Calculated properties

r2SCAN+rVV10 predicts that rhodium (111) surface, bare before adsorption, with 4.0 × 10¹⁴ I atoms/cm² adsorbed (0.75 nm² cell) (remark: r2SCAN+rVV10's magnetism here may be an artefact) has a mean Bader charge before the modification (surface Rh bonded to 1 I of the added atoms) of -0.05 e, a mean Bader charge after the modification (surface Rh bonded to 1 I of the added atoms) of 0.00 e, a mean length of the intact back bonds to Rh before the modification (surface Rh bonded to 1 I of the added atoms) of 2.668 Å and a mean length of the intact back bonds to Rh after the modification (surface Rh bonded to 1 I of the added atoms) of 2.673 Å.
PBEsol ΔSCF on r2SCAN+rVV10 geometries predicts that an In atom (in C2H6In; bonded to 2 C, and to 2 O of the surface) of the adsorbed product of the step O-H* + InMe3 → O-InMe2* + CH4 on TiN(111) with a complete O monolayer at the would-be N positions and 1/3 ML of H bound to O (coverage 1.08 per nm²) (remark: its lab check passed, but had no case like this; an idealized termination; its calibration, in a metal, may not carry over; the product may have lower forms) has a core-level In 3d5/2 binding energy (from the Fermi level, calibrated to one measured line) of 445.06 eV.
DFT (r2SCAN) predicts that a Ga atom (bonded to 4 O at 1.80 to 1.89 Å) in melt-quenched amorphous InGaZnO4 (quench rate 3 K/ps) (defect-free, quenched sample 6) (remark: such values missed their lab check; a learned potential made the glass) has a quadrupole coupling C_Q of ⁷¹Ga of 21.6 MHz and a field-gradient asymmetry η of 0.53.
transition-state theory on HSE06-D3(BJ)//r2SCAN+rVV10 with a CCSD(T) cluster correction predicts that the etch step (*Si)SiCl3 + Br(g) → *Si• + SiBrCl3(g) (Br• breaking the last Si-Si back bond; once the site has reacted with 2 Cl2) on Si(100)-(2×1), with one Cl on each dimer atom (1.18 nm² cell) (remark: this method missed its lab check on barriers; a lower path may exist; includes the strain of a crowded layer; semilocal DFT tends to lower or remove radicals' barriers; without the halogen atom's spin-orbit coupling) has a log10 of the rate of crossing the barrier in s⁻¹ (from the gas at 1 Torr, per free site, 25 °C) of -6.7, a log10 of the rate of crossing the barrier in s⁻¹ (from the gas at 1 Torr, per free site, 250 °C) of -2.0 and a log10 of the rate of crossing the barrier in s⁻¹ (from the gas at 1 Torr, per free site, 600 °C) of 0.6.
hybrid DFT (HSE06) gives interstitial Ga near the interface of amorphous SiO2 on amorphous InGaZnO4 (model 2) (0.9 Å into the amorphous InGaZnO4 from interface 2, bonded to 5 O at charge +3, bonded to 3 O + 1 Si at charge +1) (remark: one site in one model; shallow levels aren't counted) a stable charge across the gap of amorphous InGaZnO4 of 3 e.
rev-vdW-DF2 predicts that the band of the antisymmetric C-H stretch of CH3 bonded to C (8 modes per cell) at the reacting site after the step O-SiMe3* + [AlMe2(OiPr)]2 → O-Al2Me3(OiPr)2* + SiMe4 (earlier: SiMe3(NMe2) binds at O-H and loses NMe2 as HNMe2) on α-cristobalite SiO2(101) with 4.9 single silanols per nm² (1.6 nm² cell) (remark: not checked against measurements; the product may have lower forms) has an infrared intensity (per cell, field normal to the surface) of 19 km/mol.
LDA on r2SCAN+rVV10 geometries predicts that a wurtzite-phase Al0.67Sc0.33N(0001) layer between two molybdenum (110) contacts held at the same potential (8 cation planes thick, ordered alloy with zigzag chains of the rarer cation, bcc Mo strained to fit the film, abrupt single-domain model, with 1 N removed and 1 O added for each outermost cation at its top interface, at the bottom electrode) (remark: the same calculation in r2SCAN+rVV10 missed its lab check; includes any change in the interface's bonding) has a change in the electron barrier on polarization switching (pointing away from the electrode minus toward it) of -0.54 eV.
rev-vdW-DF2 gives a parallel MoSi2N4 bilayer halfway between AbBcBbA BcCaCcB and AbBcBbA CaAbAaC stacking (under a vertical pressure of 4 GPa, sites lettered from the bottom, anions in capitals) (remark: not checked against measurements) an energy (enthalpy) relative to AbBcBbA BcCaCcB stacking of 25.17 meV per unit cell and an interlayer spacing between the facing atomic planes of 2.794 Å.
transition-state theory on r2SCAN+rVV10 predicts that one H2 molecule in amorphous As2Se3 (at one cell's bottleneck, centred 1.52 Å from the nearest atom of the undisturbed glass, closest contact H to Se 2.63 Å) (remark: not checked against measurements; a learned potential made the glass; uncertain by an order of magnitude or more; a real film may be far more permeable) has a log10 of the permeability in mol/(m s Pa) (that cell's, dilute gas, 25 °C) of -18.7, a log10 of the permeability in mol/(m s Pa) (that cell's, dilute gas, 200 °C) of -16.5 and a log10 of the permeability in mol/(m s Pa) (that cell's, dilute gas, 400 °C) of -15.4.
r2SCAN + a Boltzmann size-effect model predicts that Nb3B4 (Immm) ((001) top surface, current along [100], single crystal with fully diffuse surfaces) (remark: not checked against measurements; its bulk resistivity comes from a calculation that missed its lab check) has a square-wire resistivity at 295 K (5 nm wide) of 25.0 μΩ cm, a square-wire resistivity at 295 K (10 nm wide) of 16.1 μΩ cm and a square-wire resistivity at 295 K (20 nm wide) of 11.8 μΩ cm.
DFT (r2SCAN) gives an In atom (neighbours O at 2.01, 2.07, 2.12, 2.17 and 2.40 Å; nearest metal In at 2.93 Å; 2.29 Å from the defect) at an O vacancy (charge +2; the missing O was bonded to 3 In; nearest metals In at 2.3 Å, In at 2.3 Å, In at 2.4 Å, Zn at 3.1 Å and In at 3.6 Å) in indium zinc oxide (amorphous, 2 In per 1 Zn) (remark: not checked against measurements; a learned potential made the glass; without the cell's charged background, about 0.2 eV higher per unit of positive charge; with the core hole its sign may differ) an initial-state In 1s binding-energy shift (relative to its element's mean in the defect-free film) of 0.21 eV and an initial-state In 1s binding-energy shift (relative to the same atom without the defect) of 0.73 eV.
r2SCAN on r2SCAN+rVV10 geometries gives an F atom (bonded to Ge of the surface) of reacted XeF2 (split into Xe (with no bond to the surface) and 2 × F (on Ge)) on OH/H-terminated Ge(100)-(2×1) (one of each per dimer, all OH on the same side of the dimer row) (coverage 0.78 per nm²) (remark: other products may be lower) a Bader charge of F (ground state) of -0.77 e, a Bader charge of F (with the core hole, counting its charge) of -0.04 e and an adsorbate's gain of Bader electrons with the core hole (which overstates the charge transfer) of 0.24.
r2SCAN on r2SCAN+rVV10 geometries gives one CO2 molecule in GeS2 glass (at one cell's lowest site, centred 1.25 Å from the nearest atom of the undisturbed glass, closest contact O to S 3.12 Å) (remark: not checked against measurements; a learned potential made the glass; a structure isn't fully relaxed) a solution energy (from the free gas, negative if bound) of -0.03 eV.
DFT (r2SCAN) predicts that Li on Ga's site next to Si on Ga's site in beta-Ga2O3 (C2/m) (charge -1, at a 4-fold site of Ga and a 6-fold site of Ga, C1 symmetry, local vibrational mode: the 4th highest of 4, mostly of atoms other than the defect's Si) (remark: its lab check passed, but had no case like this; may lie within the host's longitudinal optical band) has an isotope shift of the harmonic wavenumber (³⁰Si in place of ²⁸Si at the defect's Si) of -2.6 cm-1.
binary-encounter-Bethe (BEB) theory on G0W0 levels//ωB97X-D3(BJ) predicts that gaseous AsCl2(NCO) (name: dichloro(isocyanato)arsine) (remark: not checked against measurements) has a total electron-impact ionization cross section at 12 eV of 0.158 Å², a total electron-impact ionization cross section at 15 eV of 1.73 Å², a total electron-impact ionization cross section at 20 eV of 4.95 Å², a total electron-impact ionization cross section at 30 eV of 9.64 Å², a total electron-impact ionization cross section at 50 eV of 13.6 Å² and a total electron-impact ionization cross section at 70 eV of 14.5 Å².
ωB97X-D3(BJ) gives the reactant complex of the gas-phase ligand exchange Pt(CH3)3Cp + AlCl3 → Pt(CH3)3Cl + AlCpCl2 (singlet) a Al-C distance (bond that the reaction forms) of 2.20 Å and a Al-C Mayer bond order (bond that the reaction forms) of 0.52.
RPBE//rev-vdW-DF2 gives the reaction Si2Cl6* → 2 SiCl3* on Si-terminated C54-TiSi2(111) precovered with 8.8 Si per nm² (1.36 nm² cell) (remark: DFT didn't follow the whole path; the reactant is unbound in this method, so this means little) an activation barrier from the adsorbed reactant of 1.59 eV.
r2SCAN with HSE06 band edges gives the Mg_i defect in zinc-blende ZnS (F-43m) (remark: a lower state may be missing; a further charge may be stable) a highest stable charge of 2 e and a lowest stable charge of 1 e.
LC-ωPBE-D3(BJ)/SMD//B3LYP-D4 with no outer waters predicts that the aqueous conversion of [Cd(C2H7NO)(OH)(H2O)4]⁺ (octahedral, singlet, ligand bound by 1 amine N, protonated at alcohol O) to [Cd(C2H7NO)(OH)(H2O)2]⁺ (square pyramidal, singlet, ligand bound by 1 alcohol OH and 1 amine N, protonated at coordinated alcohol O) (balanced by liquid water; ligand, in any protonation state: ethanolamine) (remark: not checked against measurements) has a standard Gibbs energy change at 25 °C of -20.3 kJ/mol.
hybrid DFT (HSE06) gives the Hf_Si–C_Si pair in β-Si3N4 (charge +1, spin 1/2, about C1 symmetry, nucleus: Si with 4 N at 1.73 to 1.74 Å, 1.73 Å from the atom with the most spin) a net spin on the atom (in its Voronoi cell) of 0.009 electrons, a net s spin on the atom (in its PAW sphere) of -0.003 electrons, a net p spin on the atom (in its PAW sphere) of -0.005 electrons and a net d spin on the atom (in its PAW sphere) of 0.009 electrons.
ωB97X-D3(BJ) predicts that gaseous Ge(hmds)(OH)⁺ (doublet, cation of: (bis(trimethylsilyl)amido)(hydroxo)germanium) has a zero-point energy of 6.626 eV.
RPBE//r2SCAN+rVV10 gives the reaction HF(g) → HF(surface, split or whole) on HF/fluorinated anatase TiO2(001) at 0.8 HF per nm², with 4.7 terminal F per nm² (1.28 nm² cell) (remark: not checked against measurements; a rebuilt layer, which a real surface needn't reach) a mean reaction energy (from zero up to this coverage) of -0.30 eV.
DFT (r2SCAN) gives an In atom (bonded to 5 O and 1 H; to 6 O without the defect; 1.98 Å from the defect) at an O vacancy holding one H (charge -1; as H on metal; the missing O was bonded to 2 In, 1 Ga and 1 Zn; nearest metals Zn at 1.9 Å, In at 2.3 Å, In at 2.3 Å, Ga at 2.5 Å and In at 3.4 Å) in amorphous InGaZnO_x (In/Ga/Zn molar ratio 1/2/1) (remark: such values missed their lab check, which had only other elements; a learned potential made the glass; it may ionize in a larger cell; metals trap two of the electrons, and in HSE06 such forms are almost never as stable as charge +1) a quadrupole coupling C_Q of ¹¹⁵In of 214 MHz and a field-gradient asymmetry η of 0.37.
LAK on r2SCAN geometries predicts that Zn2SnO4 (P4122) with 12.5% Ti substitution for Zn (3.1×10²¹ cm⁻³) (periodic array of neutral dopants, site beside 6 O, at the undoped r2SCAN lattice, no spin-orbit coupling) (remark: not checked against measurements; dopant states pin the Fermi level, so the carrier count is an estimate; the valence band edge is ill-defined) has a shift on doping of the lowest level into which the valence band edge splits (majority spin) of -0.140 eV, a spectral weight of the lowest level into which the valence band edge splits (majority spin) of 47 %, a shift on doping of the second-lowest level into which the valence band edge splits (majority spin) of 0.046 eV and a spectral weight of the second-lowest level into which the valence band edge splits (majority spin) of 26 %.
CCSD(T)//ωB97X-D3(BJ) gives the gas-phase EI fragmentation pathway WCl2Br3 + e⁻ → WCl2Br2 + Br⁺ + 2e⁻ (remark: not checked against measurements; some of this molecule's thresholds have a large triples correction) a thermochemical threshold energy at 0 K of 13.72 eV.
HSE06 ΔSCF on r2SCAN geometries gives an O atom (of a hydroxyl; neighbours Zn at 2.04 Å (which has 5 O), In at 2.23 Å (5 O), In at 2.36 Å (6 O); H at 0.992 Å; 0.99 Å from the defect) at interstitial H (charge +1; as a hydroxyl; nearest metals Zn at 2.4 Å, In at 2.6 Å, Zn at 2.7 Å, In at 2.7 Å and In at 2.8 Å) in indium zinc oxide (amorphous, 5 In per 1 Zn) (remark: a learned potential made the glass; without the cell's charged background, about 0.2 eV higher per unit of positive charge) a core-level O 1s binding-energy shift (relative to its element's mean in the defect-free film) of 1.58 eV.
DD-r2SCAN predicts that the Sc_Ga–Li_Ga pair in wurtzite GaN (net spin 2 μB at charge 0 and 1 μB at charge -1) (remark: the spin is unsure; from an extrapolated curve; such values missed their lab check) has a relaxation energy (charge 0, from the geometry of charge -1) of 0.59 eV and a Huang Rhys factor (charge 0, from the geometry of charge -1) of 14.
PBEsol on HSE06 geometries predicts that a Si vacancy (charge 0; 0.4 Å into the Si from the interface; nearest its centre are O at 2.0 Å, Si at 2.1 Å and Si at 2.2 Å) in a stack of HfO2/Si(001) (remark: atoms' shifts narrowly missed their lab check; one small model of the interface) has an initial-state O 1s binding-energy shift caused by the defect (one atom 2.0 Å from the defect's centre) of -1.38 eV, an initial-state Si 2p binding-energy shift caused by the defect (one atom 2.1 Å from the defect's centre) of 1.15 eV, an initial-state Si 2p binding-energy shift caused by the defect (one atom 2.2 Å from the defect's centre) of 0.39 eV, an initial-state O 1s binding-energy shift caused by the defect (one atom 2.4 Å from the defect's centre) of 0.14 eV, an initial-state Si 2p binding-energy shift caused by the defect (one atom 3.1 Å from the defect's centre) of -0.30 eV and an initial-state Hf 4f binding-energy shift caused by the defect (one atom 3.4 Å from the defect's centre) of -0.30 eV.
rev-vdW-DF2 predicts that Sc(Me-amd)Cp2 adsorbed on Al/Sc-terminated Al3Sc(111) precovered with 6.9 H per nm² (2.03 nm² cell, Me-amd: N,N'-dimethylacetamidinate) (remark: the search may have missed a lower arrangement of the layer) has a shortest bond from adsorbate C to surface Sc of 2.68 Å, a longest Sc-N bond length within the adsorbate of 2.18 Å, a longest C-N bond length within the adsorbate of 1.44 Å, a longest Sc-C bond length within the adsorbate of 2.59 Å and a longest C-C bond length within the adsorbate of 1.50 Å.
B2GP-PLYP-D3(BJ)//ωB97X-D3(BJ) predicts that the gas-phase ion-pair formation e⁻ + WO(NMe2)2 → WO(NMe2)⁻ + NMe2⁺ (rearranged) + e⁻ (remark: not checked against measurements; a ground state's spin is unsure) has a thermochemical threshold energy at 0 K of 9.05 eV.
hybrid DFT (HSE06) predicts that interstitial H near the interface of pseudomorphic Al0.25Ga0.75As on GaAs(001) (2.8 Å into the Al0.25Ga0.75As from interface 1, bonded to 1 As + 1 Ga at charge +1, bonded to 1 Al at charge -1) (remark: one site in one model; its depth differs with its charge) has a net spin moment (charge state +1) of 0.00 μB, a length of the H atom's shortest bond, to As (charge state +1) of 1.528 Å and an intrinsic atomic orbital (IAO) charge of the H atom (charge state +1) of -0.05 e.
r2SCAN-D4/SMD//B3LYP-D4 with 12 explicit outer waters predicts that the reaction [Ir(H2O)6]³⁺ + C3H3N2⁻ ⇌ [Ir(C3H4N2)(OH)(H2O)4]²⁺ + H2O in aqueous solution (ligand, in any protonation state: imidazole) (remark: the same calculation in ωB97M-V/SMD missed its lab check; the method's mean absolute error on like measurements is 2.9 log units) has a log10 of the binding constant at 25 °C of 25.5.